SiOₓ (amorphous, x = 1.75, cell formula Si₄₀O₇₀), reaction Si-Si + HCl → Si-Cl + H-Si of one molecule with one Si-Si bond, at one 2.29 Å bond picked as typical, with the attacked Si bonded to 3 O and 1 Si, and the leaving Si to 3 O and 1 Si at angles of 108°, 109° and 111° to the bond, at the transition state by r2SCAN+rVV10 (remark: the glass is a bond-switching model; other bonds change too) => imaginary normal-mode frequency with the remainder of the glass matrix immobilized 313 cm⁻¹, distance between the attacked and leaving Si atoms 2.74 Å, d(Si–Cl) between the attacked atom and the Cl from the molecule 2.93 Å, r(Cl_mol···H_transferred) 2.08 Å, distance between the leaving-group silicon and the transferring hydrogen 1.59 Å
Ni in Fm-3m by RPBE on rescaled PBEsol geometries => DOS_bulk(E_F) 1.73 states/(eV atom)
pristine (001) facet of m-HfO₂, As atom (bonded to 3 H, and to Hf of the surface) of intact adsorbed AsH3, coverage 0.95 per nm² by r2SCAN+rVV10 (remark: the surface is metastable, as it has a lower form) => shortest As–H bond length 1.50 Å, longest As–H bond length 1.51 Å, length of the As-Hf bond to the substrate 2.95 Å, height h above the top non-H atom of the adsorbate-free slab 1.7 Å
bare (100) surface of TiN, ordered monolayer of the alkyne C20H38 (R-C≡CH → RCC* + ½ H2, R = octadecyl), 3.2 molecules per nm², 2 per cell by rev-vdW-DF2 (remark: this kind of calculation missed its lab check) => film thickness from the topmost atom of the uncoated substrate to the topmost atom of the monolayer, ignoring hydrogen 15.1 Å
a rearranged form of bare C54-TiSi2(001), after adsorbing 3.8 O per nm², 1.57 nm² cell by rev-vdW-DF2//r2SCAN+rVV10 (remark: a rebuilt layer, which a real surface needn't reach) => electron work function 4.64 eV, work function shift with respect to the unmodified surface 0.06 eV
reaction Rh(acac)(cod)* + O* → Rh(cyclo[CCH2CH2CHCHCH2CH2CH])(acac)* + OH* on Rh(211) precovered with 7.9 O per nm², 1.78 nm² cell, acac: acetylacetonate, cod: 1,5-cyclooctadiene by rev-vdW-DF2 (remark: this method missed its lab check on clean surfaces' barriers; the barrier may be too high, as the path starts above the reactants' lowest state; the layer rearranges into a higher form than its reference, and a lower one may exist; the clean surface was searched harder than the layer; it binds differently on the clean surface; the clean surface's cell may differ in width) => change in apparent activation energy relative to the clean surface, both measured from the gas phase 3.54 eV
bare Au(111), surface Au atom (bonded to 9 Au, and to Mo of the adsorbate; level with the adsorbate-free surface's top heavy atom; one of 2 alike) beside the adsorbed product of the step MoO2Cl2 → MoO2Cl* + Cl*, coverage 0.86 per nm² by r2SCAN on r2SCAN+rVV10 geometries (remark: the real surface's full reconstruction is left out; the product may have lower forms) => ground-state QTAIM charge of Au -0.05 e, Bader charge of Au with the core hole (hole charge included) 0.28 e
Si–C bond oxidation by H₂SO₅ in aqueous solution for the Si(OH)F₂-CH₃ cluster model of low-k organosilicate glass, 3 further explicit waters, etchant at 1 mol/L, its parts already together, multistep oxidation by LC-ωPBE-D3(BJ)/SMD//B3LYP-D4 (remark: this method missed its lab check; the change with temperature is unreliable; B3LYP-D4 and ωB97M-V disagree, so the saddle may be misplaced) => log10 of the per-bond transition state theory rate in s⁻¹ at 80 °C with 1 M preformed etchant complex -14.0, log10 of the per-bond transition state theory rate in s⁻¹ at 130 °C with 1 M preformed etchant complex -11.8
4-atom Zn cluster on the bare, p(2×2)-reconstructed Ge(100) surface with buckled dimers, unreacted with the surface by rev-vdW-DF2 (remark: the same calculation in r2SCAN+rVV10 missed its lab check; may include a change of the surface itself) => relative energy of the upright or heaped isomer with respect to the flat-lying isomer 0.58 eV
V_Si near the SiO₂/Si₀.₅Ge₀.₅(001) interface (Si₀.₅Ge₀.₅ strain-relaxed), 0.8 Å into the Si0.5Ge0.5 from interface 2, at a site bonded to 1 Ge + 2 O + 1 Si by hybrid DFT (HSE06) (remark: one site in one model; the defect moves or rebonds away from this site; includes a wider rearrangement of the stack; this method missed its lab check) => effective Hubbard correlation energy U of the defect at charge 0 0.49 eV
an O vacancy near the interface of amorphous La2O3 on amorphous HfO2, 4.3 Å into the amorphous HfO2 from interface 1, at a site bonded to 3 Hf by hybrid DFT (HSE06) (remark: one site in one model) => net spin moment, q = +2 0.00 Bohr magnetons, minimum hafnium–hafnium separation across the vacancy in the +2 charge state 3.66 Å
HfN in Fm-3m, Ir in solid solution, rich limits set by the pure elements or spontaneous vacancies, ignoring other compounds by RPBE on r2SCAN geometries (remark: not checked against measurements) => equilibrium E_a for interstitial diffusion from the ground-state site, Hf-rich 6.75 eV, equilibrium E_a for interstitial diffusion from the ground-state site, N-rich 6.61 eV
one F atom on free-standing monolayer h-BN with a 21.8° tilt grain boundary of pentagons and heptagons containing N–N bonds, the relaxed defect's two sides differ, and one is called the upper by RPBE-D3(0) on r2SCAN+rVV10 geometries (remark: barely checked against measurements) => adsorption energy E_ads at the most favourable site (referenced to the free atom, positive means bound) 3.17 eV, adsorption energy referenced to ½ F₂, at the deepest site -2.19 eV, ΔE_trap at the deepest site (relative to a pristine-sheet adatom, negative if trapped) -1.37 eV
α-cristobalite SiO₂(101) surface with 4.9 single silanol groups per nm², band of the bend of OH bonded to Mg and Si (mixed with the Si-O stretch of OH bonded to Mg and Si; the lower in wavenumber of 2 such; one mode per cell) at the reacting site after the step Mg-O-H* + HfCl4 → Mg-O-HfCl3* + HCl (earlier: MgCp2 binds at O-H and loses Cp as CpH, then H2O replaces the grafted group's Cp with OH, releasing CpH), 1.6 nm² cell by r2SCAN+rVV10 (remark: not checked against measurements; the product may have lower forms) => surface-normal component of the infrared intensity per cell 11 km/mol
V_Ga near the interface of Al₂O₃ with the As-terminated (001) face of In₀.₅Ga₀.₅As, 2.4 Å into the In0.5Ga0.5As from interface 1, the upper As-terminated (001) face of In0.5Ga0.5As against Al2O3, at a site bonded to 4 As by hybrid DFT (HSE06) (remark: one site in one model; one charge is only metastable; includes a wider rearrangement of the stack; the carrier is trapped on other atoms nearby; not converged with the cell's size; this method missed its lab check; includes rebonding) => position of the vertical -3 → -2 level above the top of the valence band of In₀.₅Ga₀.₅As -0.10 eV, Franck-Condon relaxation energy in charge state -2 after the vertical transition from -3 0.69 eV, ΔQ (-2/-3) 31.6 amu^½ Å
ZnO, substitutional copper on the zinc site (CuZn), charge +1, 2 unpaired electrons by hybrid DFT (HSE06) (remark: its small supercell probably lowers the symmetry; from a small supercell, whose images affect the defect strongly) => shortest Cu–O interatomic distance 1.89 Å, Cu–O stretching force constant for the nearest O atom 8.3 eV/Å², distance from Cu to each of its 2nd to 3rd closest O neighbors 1.90 Å, bond-stretching force constant between copper and each of its 2nd to 3rd closest oxygen atoms 6.5 eV/Å², Cu–O distance (4th nearest O atom) 1.92 Å, bond-stretching force constant k between Cu and its 4th closest O atom 6.2 eV/Å²